Computed values

- TiMoSi2 [P21/m], (010) surface, 9.9 Å film: DFT-PBEsol work function φ 4.56 eV